compound, method, remark, result
Co3Ti on amorphous HfO2, r2SCAN, a learned potential made the glass; this method failed a lab check: effective work function on HfO₂, effective metal work function 4.074 eV
Au(001)/MnP-type NiGe(011), r2SCAN+rVV10, -, ideal work of separation (W_sep) 2.25 J/m^2; adhesion energy W_ad (capped at twice the metal's surface energy) 2.25 J/m^2; equilibrium contact angle 52 deg; interfacial separation 1.68 angstrom
"crystalline Re gate on Al2O3, with 7 interfacial O atoms per nm²", r2SCAN, a learned potential made the glass; this method failed its lab check, effective metal work function 5.480 eV
hexagonal MoS2(0001) deposited on tetragonal ScVO4(101), r2SCAN+rVV10 with HSE06 band edges, -, valence-band edge of MoS2 above that of ScVO4 1.56 eV; conduction-band edge of MoS2 above that of ScVO4 -1.13 eV
"KNbO3/Ag0.5K0.5NbO3 interface, (001) orientation, at the in-plane lattice constant of AgTaO3", a dielectric-dependent hybrid+SOC, -, valence-band edge of KNbO3 above that of Ag0.5K0.5NbO3 -0.405 eV; calculated E_g(KNbO3) 2.962 eV; calculated E_g(Ag0.5K0.5NbO3) 2.677 eV
amorphous SiO2/largely crystalline HfO2 with an oxide layer of 75% Gd and 25% Ca, r2SCAN, a learned potential made the glass, threshold-voltage change (ΔV_TH) -0.670 V; added thickness 2.467 angstrom; excess energy per cation over the crystalline oxide -0.268 eV
Fm-3m Li2O(111) on R-3m Bi2GeTe4(0001), r2SCAN+rVV10 with HSE06 band edges, -, valence-band edge of Li2O above that of Bi2GeTe4 -0.44 eV
orthorhombic Ag3Sn(001)/trirutile MgSb2O6(100) interface, r2SCAN+rVV10, this method failed a lab check: work of separation, separation work 1.20 J/m^2
monolayer BiOBr on Os(10-10), r2SCAN+rVV10, -, unrelaxed interfacial cleavage energy 0.624 J/m^2; interfacial spacing 2.656 angstrom; contact work function 5.207 eV; vacuum level shift on adding the 2D layer -0.760 eV
Cu dissolved in Au at 400 K, r2SCAN, -, grain-boundary segregation free energy ΔG_seg -0.074 eV; lowest site segregation energy ΔE_seg -0.015 eV; solute relaxation volume -5.106 Å^3
F-43m ScAuSn(110) on P-4m2 Ga2AsP(100) [zincblende (110)], r2SCAN+rVV10, -, separation work 1.49 J/m^2; minimum atom–atom distance between film and substrate 2.51 angstrom; dipole potential step across the interface -0.29 eV
crystalline Mo gate on HfSiO4, r2SCAN with HSE06 band edges, a learned potential made the glass; doubtful, hole barrier height 4.271 eV
P-4m2 Ga2AsP(001) [zincblende (100)] on Fm-3m MgSe(100), r2SCAN+rVV10 with HSE06 band edges, -, valence-band edge of Ga2AsP above that of MgSe 1.39 eV; conduction-band edge of Ga2AsP above that of MgSe 0.61 eV
Pa-3 MgSe2(100) on F-43m GaN(100), r2SCAN+rVV10, -, separation work 2.59 J/m^2; minimum atom–atom distance between film and substrate 2.06 angstrom; dipole potential step across the interface -1.61 eV
cubic Co2MnSi(110)/monoclinic Ga2Se3(010) interface, r2SCAN+rVV10, this method failed a lab check: work of separation, separation work 1.67 J/m^2
largely disordered Au3Lu on amorphous HfO2 with 4.5 O/nm² between them, r2SCAN, a learned potential made the glass, Φ_m of the separated electrode 4.473 eV